| compound | space group | case | functional | remark | ρλ product along [001] [10⁻¹⁶ Ω m²] |
|---|---|---|---|---|---|
| SrLa2AlC | P4/mmm | on the lattice of SrLa2AlO | DFT (r2SCAN) | - | 16.91 |
| SrNiAlGe2 | I4mm | - | DFT (r2SCAN) | - | 15.56 |
| HfV2C3 | P-3m1 | - | DFT (r2SCAN) | - | 17.94 |
| Pt2Al3 | I4/mmm | - | BEEF-vdW | - | 56.73 |
| LaAl2SiSn | P3m1 | - | DFT (r2SCAN) | doubtful: two programs disagree under PBEsol | 119.6 |
| CaPdPtGa2 | I-4m2 | - | DFT (r2SCAN) | - | 15.86 |
| ScGeS | P4/nmm | - | DFT (PBEsol) | - | 81.51 |
| Ti2O | P4_2/mnm | - | DFT (r2SCAN) | - | 11.30 |